Formula & Symmetry & Method & Remark & Energy of mixing from InGeGaTe3 and InGeGaSe3 in the I4mm structure [meV/atom] \\
\hline
In₂Ge₂Ga₂Te₃Se₃ & Amm2, No. 38 & r2SCAN meta-GGA & doubtful: the cell and its end members may not have kept one structure & 14.45 \\